DFT results

[optB86b-vdW] AlSnS2 in R-3m, neutral Al-on-Sn antisite, 28-atom cell: density of states within about 0.4 eV of the Fermi level = 0.167 states/eV per atom
[DD-RSH-CAM] VCa2O3 in No. 71: theoretical widest gap near the Fermi level = 4.635 eV, theoretical gap between filled and empty levels = 4.635 eV, largest spin moment on one atom = 2.464 μB
[r²SCAN] NbReS2Te2 in Imm2, (110) surface, 15.3 Å film: work function = 4.80 eV
[OFR2] Pt7ScCa2P3 in No. 119, neutral vacant Pt site (site 1 of 4), 26-atom cell, from the pure elements (remark: doubtful: it includes the strain energy of another functional's geometry): defect formation energy = 2.29 eV
[HSE12s] NbCaB4 (11-20) surface in No. 191, 4.6 Å film: theoretical band gap = 0.00 eV
[r²SCAN] Na6OTe2 in No. 164: mean electron mass = 0.24 electron masses
[HSE06] NbTaSi, (110) thin film, about 9 Å thick ({112} on the underlying tetragonal axes), with Zr for the outermost Ta: theoretical band gap = 0.00 eV
[GGA-PBEsol] CsLiTeCl6 in P312: energy of formation = -1.30 eV per atom
[r²SCAN+rVV10] L12 Fe3Ge, Co substituting for Ge, 1 in 8: density of states within about 0.4 eV of the Fermi level = 0.526 states/eV per atom, spin polarisation near the Fermi level = -19.09 %, largest spin moment on one atom = 2.726 μB
[PET-OMat-S (machine-learned potential)] RuCeAsO (1 0 1) surface in No. 129, 7.2 Å film: surface energy = 1.36 J/m²
[r²SCAN] RhLaBa2O6 in No. 225: lattice constant a = 8.556 Å
[MACE-MPA-0 (machine-learned potential)] Mo12AlTi in No. 10: shear modulus (Hill average) = 104.7 GPa, Young's modulus (Hill average) = 278.0 GPa, highest zone-centre vibration of the computed cell = 303.0 cm⁻¹, energy of mixing from TiMo6 and AlMo6 in the R-3m structure = -1.251 meV/atom, Poisson's ratio (Hill average) = 0.328, longitudinal speed of sound in a polycrystal = 6.630 km/s
[PBEsol+DMFT] Ni5S5O3 in No. 8: largest lasting moment of a d shell in the paramagnet = 0.352 μB, largest instantaneous moment of a d shell = 1.273 μB, mass enhancement of the quasiparticles = 1.489
[PET-OMAD-S (machine-learned potential)] Sr6Zn5Al in Cmmm: bulk modulus = 29 GPa
[GGA-PBEsol] In2AuNi in No. 164: density of states within about 0.2 eV of the Fermi level = 0.419 states/eV per atom, mean Fermi velocity = 8.625 10⁵ m/s
[HISS] AlPtLaSi2 in No. 107: theoretical band gap = 0.00 eV
[vdW-DF] Pt2V3Nb3 (10-10) surface in No. 155, 10.1 Å film: work function = 3.65 eV
[HSE06] SbTe in No. 164: theoretical gap between filled and empty levels = 0.052 eV
[GGA-PBEsol] Al3Pd4Hf in No. 166: density of states within about 0.4 eV of the Fermi level = 0.454 states/eV per atom
[mBEEF] Cu5Pt5Y2 in No. 47, neutral H in an interstitial position, 24-atom cell, from the pure elements (remark: doubtful: it includes the strain energy of another functional's geometry): defect formation energy = 0.46 eV
[HSE06] Zn6CdTe7 in No. 160: theoretical widest gap near the Fermi level = 1.911 eV, theoretical gap between filled and empty levels = 1.911 eV
[LDA] trirutile-type Bi2MgO6 (0 0 1) surface, 19.6 Å film (remark: doubtful: it includes the strain energy of another functional's geometry): surface energy = 2.03 J/m²
[r²SCAN] NiCdPd10 in No. 12: mean distance from Ni to its 12 nearest neighbours = 2.731 Å, mean distance from Cd to its 12 nearest neighbours = 2.803 Å
[r²SCAN+SOC] TaTi2Si6 (0 0 1) surface in No. 21, 13.1 Å film: work function = 3.85 eV